{"compound": "Rb3YCl6", "space_group": "R-3", "method": "PBEsol", "lowest optical-branch frequency at the BZ center (negative for an imaginary mode) [cm^-1]": 51.28, "direction-averaged optical dielectric constant": 2.500, "mean long-wavelength refractive index": 1.581, "birefringence (ne − no)": 0.011}
{"compound": "ZrSnSe4", "space_group": "P2/m, #10", "method": "rVV10", "lowest optical-branch frequency at the BZ center (negative for an imaginary mode) [cm^-1]": 27.91}
{"compound": "ZrSn3SSe7", "space_group": "P3m1, #156", "method": "rVV10", "computed lowest direct band-gap energy E_dir [eV]": 0.669}
{"compound": "SnZr3STe7", "space_group": "P3m1, #156", "method": "r²SCAN+rVV10", "lowest optical-branch frequency at the BZ center (negative for an imaginary mode) [cm^-1]": 13.92}
{"compound": "YAgCuIn", "space_group": "F-43m, #216", "system": "at the lattice parameters of ScAgCuIn", "method": "LDA", "density of electronic states g(E) within roughly 0.2 eV on either side of the Fermi level [states/eV per atom]": 0.300, "⟨vF⟩ [10⁵ m/s]": 7.377}
{"compound": "Na2AsF5", "space_group": "I4mm", "method": "r2SCAN", "direction-averaged hole mass mh (harmonic mean) [m₀]": 3.021}
{"compound": "In5P2As2Sb", "space_group": "I-4m2", "method": "r2SCAN", "mean atomic volume [Å^3/atom]": 29}
{"compound": "NbCr2C2N", "space_group": "Amm2, #38", "method": "PBEsol+DMFT", "computed VBM–CBM gap [eV]": 0.0}
{"compound": "PbSnS2", "space_group": "Amm2, #38", "method": "RPA@r²SCAN", "formation energy from the elements [eV per atom]": -0.6}
{"compound": "NbRhGe", "space_group": "F-43m, #216", "method": "r2SCAN", "unit-cell parameter a [Å]": 5.941, "density [g/cm^3]": 8.504, "⟨dNN⟩ [Å]": 2.572, "minimum distance from Ge to its nearest neighbors [Å]": 2.572, "largest Ge–ligand distance in the first coordination shell [Å]": 2.572}
{"compound": "Ba2Y2O5", "space_group": "C2/m, #12", "method": "HSE06", "computed lowest direct band-gap energy E_dir [eV]": 4.550}
{"compound": "Ba2BiSbO2Te3", "space_group": "Cm, #8", "method": "r²SCAN+D3(BJ)", "remark": "doubtful: it includes the strain energy of another functional's geometry", "formation energy from the elements [eV per atom]": -1.6}